wurtzite CdSe [P63mc], interstitial Ar; DD-RSH-CAM (remark: a lower state may be missing; this method missed its lab check); only stable charge state q: 0.00 e
InAl3As4 [P-43m], Gd on Al's site, an ordered alloy; HSE06; only stable charge state q: 0.00 e
tetragonal ordered Ga0.5Al0.5Sb [P-4m2, tetragonal], Pd interstitial (Pd(i)), atomically ordered alloy; HSE06 (remark: a lower state may be missing; this method missed its lab check); only stable charge state q: 0.00 e
orthorhombic germanium monoselenide, vanadium incorporated on the Ge sublattice; DD-RSH-CAM (remark: this method missed its lab check); only stable charge state q: 0.00 e